DFT results

CsMg3ZnAs3 (cesium magnesium zinc arsenide) [Pmm2] by r²SCAN+rVV10 shifted to the HSE06 gap -> n (E ∥ a, λ = 589 nm) 3.16, RI at 589 nm (along b) 3.13, refractive index n in the crystallographic c direction at λ = 589 nm 3.08
niobium(IV) telluride [R-3m] by r²SCAN+rVV10 -> plasma frequency ω_p 1.48 eV, square root of the mean-square Fermi velocity 2.58 ×10⁵ m/s, product of electrical resistivity ρ and carrier mean free path λ 62.0 ×10⁻¹⁶ Ω m², lowest plasma frequency ω_p 0.12 eV, largest principal plasma frequency 1.81 eV, product of bulk resistivity and mean free path (ρ_0λ) along the optimal axis 41.4 ×10⁻¹⁶ Ω m²